Computed values

r2SCAN+rVV10 shifted to the HSE06 gap predicts that Ba$_8$RhP$_3$Br$_4$ [#166] has an index of refraction at 589 nm for light polarized perpendicular to the c-axis of 3.65 and a refractive index n in the crystallographic c direction at λ = 589 nm of 3.39. r²SCAN gives Ca$_4$Mg$_3$Ir$_2$ [#12] an unscreened plasma energy of the conduction electrons of 3.21 eV, a minimum unscreened plasma energy over polarizations of 2.69 eV, an energy of the lowest-lying plasmon of 8.96 eV, a plasmonic quality factor −ε$_1$/ε$_2$ at 633 nm of 0.53, a solar absorptance α$_s$ (opaque) of 41 % and a luminous transmittance T$_{lum}$ for a 10 nm thin film of 42 %.